DFT results

1. Ru2MoMg (space group P4/mmm): DFT (r2SCAN) L* (CIELAB colour) 81, redness (a*) -1, color parameter b* 2, C* value in CIELAB color space 2
2. Ni3AuBi8 (space group R-3): DFT (r2SCAN) formation energy 0.0 eV per atom
3. Ru2SrP2 (space group I4/mmm): DFT (r2SCAN) average partial charge on strontium by Bader partitioning 1.45 e, average partial charge on ruthenium by Bader partitioning -0.16 e, average partial charge on phosphorus by Bader partitioning -0.57 e
4. Ga2Zn4Sr3 (space group C2/m): DFT (r2SCAN) elastic stiffness C11 78.6 GPa, elastic stiffness C12 23.4 GPa, elastic stiffness C13 19.6 GPa, elastic stiffness C22 95.2 GPa, elastic stiffness C23 28.4 GPa, elastic stiffness C33 72.8 GPa